Computed values

vdW-DF2 run on Pd in Cmcm, no. 63 finished: electronic DOS in a window of about ±0.2 eV centered on the Fermi energy = 1.869 states/eV per atom, mean Fermi speed = 2.777 10⁵ m/s, total energy with respect to the I4/mmm structure = 88.66 meV atom⁻¹
DFT (LDA) run on MnFe2Pd4Ni5 in Pmm2, +2% biaxial strain in the (001) plane finished: electronic DOS in a window of about ±0.4 eV centered on the Fermi energy = 1.016 states/eV per atom, spin polarization near the Fermi level = -37.12 %, largest atomic spin magnetic moment = 3.372 μ_B
optB88-vdW run on O4TiW in I-4m2, no. 119, at 10 GPa finished: calculated energy band gap = 0.00 eV
vdW-DF2 run on C5Nb2Si3 in R3m, no. 160 finished: calculated energy band gap = 0.00 eV
DFT-HSE06 run on C, nanosheet, in-plane εxx = εyy = -1.2% (remark: doubtful) finished: vacuum work function = 4.19 eV
DFT-r2SCAN run on Ga4Na9 in Cmcm, no. 63, +3% biaxial strain parallel to (001) finished: (001) out-of-plane strain = -0.332 %
DFT-PBEsol run on NiAg in R-3m finished: cell volume per atom = 13.6 Å³/atom
DFT-PBEsol run on CrMoN2 in P-3m1, no. 164, -1% biaxial strain parallel to (0001) finished: (0001) out-of-plane strain = 0.536 %
SevenNet-0 (machine-learned potential) run on InN5Sc3Y in R3m, no. 160 finished: incompressibility = 179 GPa
DFT-PBE run on InGaN2 in P-4m2, +5.4% shear strain between [110] and [001] (remark: without LO-TO splitting) finished: ω_max(Γ) = 592 1/cm
DFT-PBEsol run on ilmenite CdO3Sn in R-3, no. 148, under uniaxial strain of +2.4% in the [0001] direction, other dimensions fixed finished: average nearest-neighbor distance ⟨dNN⟩ = 2.106 angstrom, shortest O–neighbor distance in the first coordination shell = 2.071 angstrom, maximum first-shell bond length around oxygen = 2.247 angstrom
DFT-PBE run on Mn2O6TiZr in R3, no. 146 (remark: not the ground state) finished: density = 4.894 g/cm3, average nearest-neighbor distance ⟨dNN⟩ = 2.004 angstrom, a-axis lattice constant = 5.316 angstrom, length of lattice vector c = 14.35 angstrom, Mn-site bond length averaged over the 6 nearest neighbours = 2.209 angstrom